compound & space group & case & theory & result \\
\hline
baddeleyite-type HfO2 & - & Ti_Hf–Y_Hf center & hybrid DFT (HSE06) & binding energy (positive if they attract) (Ti_Hf(0) + Y_Hf(0) → Ti_Hf–Y_Hf(0)) 0.38 eV; binding energy (positive if they attract) (Ti_Hf(0) + Y_Hf(-1) → Ti_Hf–Y_Hf(-1)) 0.19 eV; binding energy (positive if they attract) (Ti_Hf(-1) + Y_Hf(-1) → Ti_Hf–Y_Hf(-2)) -0.14 eV; binding energy (positive if they attract) (Ti_Hf(-2) + Y_Hf(-1) → Ti_Hf–Y_Hf(-3)) -0.37 eV \\
quartz (SiO2) & P3_221, No. 154 & As_Si–Vac_Si center & hybrid DFT (HSE06) & binding energy (positive if they attract) (between neutral defects) 2.86 eV \\